First-principles data

| formula | symmetry | system | method | remark | result | measured |
|---|---|---|---|---|---|---|
| FeV2O6 | C2/c | temperature: 300 | Boltzmann equation in r2SCAN+U | - | mean fractional linewidth ⟨Γ/ω⟩ at T = 300 K from the r2SCAN+U phonon Boltzmann equation 3.87 %; relative contribution of phonon coherences to the lattice thermal conductivity at 300 K (BTE, r2SCAN+U) 20.06 % | - |
| CuHg2GaTe4(1 1 0) slab | #31 | - | r2SCAN+rVV10 | - | surface formation energy 0.3 J/m2 | - |
| MnPd5 | #65 | - | r²SCAN | the magnetic order is undecided | maximum local moment m_max 4.18 Bohr magnetons; volume magnetization μ0M 0.72 T; magnitude of the spin polarization at the Fermi level 28 %; energy by which FM order is favored over the best competing order 4 meV per magnetic atom | - |
| dysprosium(III) oxide | #206 | - | HSE06 | 4f levels left out | calculated minimum direct energy gap 5.50 eV | band gap 4.9 eV |
| cesium hexatantalate | #87 | - | r2SCAN, under hydrostatic pressure | - | bulk modulus under hydrostatic pressure 25 GPa | - |
| Sc3SnN | Pm-3m | - | r²SCAN | - | cell volume per atom 18 A^3/atom | - |
| Sc3SbTe2 | Immm | - | r2SCAN+rVV10 | - | shear modulus 38 GPa; Young's modulus (Y) 96 GPa | - |
| ordered CsGa0.5Al0.5Se2 | #5 | - | r²SCAN | - | net magnetic moment μ 0.0 Bohr magnetons per atom | - |